Calculated properties

| Crystal | Symmetry | Case | Method | Mean outward NN displacement Δr around the defect [Å] | Maximum atomic displacement in the host lattice [Å] |
|---|---|---|---|---|---|
| Mg2BiO4 | I41/amd | neutral O vacancy, 28-atom cell | DFT-r2SCAN | 0.123 | 0.235 |